According to r²SCAN ΔSCF on r²SCAN+rVV10 geometries, an N atom (bonded to 2 C and Sn; N-C 1.44 to 1.45 Å, N-Sn 2.07 Å) of intact adsorbed Sn(NMe2)4 on hydroxylated monoclinic HfO2(-111), with 2.3 terminal OH and 2.3 bridging OH per nm² (coverage 0.76 per nm²) (remark: its lab check passed, but had no case like this; at best metastable, as a reacted form is lower) has a N 1s core ionization energy (relative to the vacuum level of the surface with no adsorbate, calibrated using one experimental peak) of 402.80 eV.

At the HSE06 ΔSCF on r²SCAN+rVV10 geometries level, a surface N atom (bonded to 2 H and Al, and to Mo of the adsorbate; donating an H bond to N; level with the adsorbate-free surface's top heavy atom) beside intact adsorbed MoO2Cl2 on (10-10)-oriented AlN whose outermost Al atoms each carry one NH2 and whose outermost N atoms each carry one H (adsorbed at an areal density of 1.08/nm²) (remark: its lab check passed, but had no case like this) shows a N 1s core ionization energy (relative to the vacuum level of the surface with no adsorbate, calibrated using one experimental peak) of 402.73 eV and a N 1s relative binding energy (substrate line set to zero) of 1.79 eV.

According to HSE06 ΔSCF on r²SCAN+rVV10 geometries, an N atom (in N2, which has no bond to the surface; bonded to N; one of 2 alike) of reacted N2O (split into N2 (with no bond to the surface) and O (on Si)) on Si0.5Ge0.5(100)(2×1) surface with one chlorine atom bonded to each end of every dimer (adsorbed at an areal density of 0.82/nm²) (remark: one random arrangement of the alloy; other products may be lower; less sure, as electrons probably drifted into a level that the hole pulls down; a charge-transfer final state, so the main line may lie higher) has a N 1s core ionization energy (relative to the vacuum level of the surface with no adsorbate, calibrated using one experimental peak) of 407.27 eV.

At the PBEsol ΔSCF on r²SCAN+rVV10 geometries level, an N atom (in C6H14N; bonded to 2 C, and to Ti of the surface) of the adsorbed product of the step SiH3(NiPr2) → SiH3* + NiPr2* on bare TiN (100) substrate (adsorbed at an areal density of 0.86/nm²) (remark: its lab check passed, but had no case like this; the product may have lower forms) shows a N 1s core-level binding energy (CLBE, Fermi-level reference, aligned to one measured peak) of 397.73 eV and a N 1s relative binding energy (substrate line set to zero) of 0.30 eV.

According to HSE06 ΔSCF on r²SCAN+rVV10 geometries, an N atom (in C7H12HfNO; bonded to 2 C and Hf; accepting an H bond from O) of the adsorbed product of the step O-Hf(C5H5)(NMe2)2* + H2O → O-Hf(C5H5)(NMe2)(OH)* + HNMe2 (earlier: HfCp(NMe2)3 binds at O-H and loses NMe2 as HNMe2) on hydroxylated m-ZrO2(001) at a bridging OH coverage of 7.5 nm⁻² (adsorbed at an areal density of 0.93/nm²) (remark: its lab check passed, but had no case like this; the product may have lower forms) has a N 1s core ionization energy (relative to the vacuum level of the surface with no adsorbate, calibrated using one experimental peak) of 402.39 eV.

According to HSE06 ΔSCF on r²SCAN+rVV10 geometries, a surface N atom (bonded to 3 Si; 2.0 Å below the adsorbate-free surface's top heavy atom) beside reacted GaMe3 (split into CH3Ga (on N) and 2 × CH3 (on Si)) on adsorbate-free β-Si3N4(10-10) (adsorbed at an areal density of 0.76/nm²) (remark: its lab check passed, but had no case like this; other products may be lower) has a N 1s core ionization energy (relative to the vacuum level of the surface with no adsorbate, calibrated using one experimental peak) of 403.46 eV and a N 1s relative binding energy (substrate line set to zero) of -0.13 eV.

According to PBEsol ΔSCF on r²SCAN geometries, an N atom (bonded to 6 Ti at 1.97 to 2.46 Å; 2.1 Å from the defect's centre; 4.0 Å into the electrode from the electrode's other outer plane) at interstitial O (3.2 Å into the electrode from the electrode's outer plane) in a stack of amorphous HfO2 sandwiched between TiN(001) electrodes (remark: atoms' shifts narrowly missed their lab check; one small model of the interface; the stack has a lower, rebuilt form) has a N 1s core-electron binding energy (CEBE) from the Fermi level, with one-line calibration to experiment of 396.66 eV, a N 1s core-level shift relative to the mean binding energy inside the defect-free electrode of -0.70 eV, an initial-state (IS) core-level shift ΔEIS of N 1s, with the mean binding energy inside the electrode of the defect-free system taken as zero of -0.44 eV and a screening contribution to the N 1s binding-energy shift, referenced to the average inside the electrode of the defect-free stack of -0.26 eV.

According to r²SCAN ΔSCF on r²SCAN+rVV10 geometries, an N atom (in a molecule with no bond to the surface; bonded to 3 C; accepting an H bond from O) of intact adsorbed NMe3 on Si(100)-(2×1):H,OH with one of each on every dimer and all OH along the same edge of the row (adsorbed at an areal density of 0.85/nm²) (remark: the surface is metastable, as it has a lower form) has a N 1s core ionization energy (relative to the vacuum level of the surface with no adsorbate, calibrated using one experimental peak) of 404.53 eV.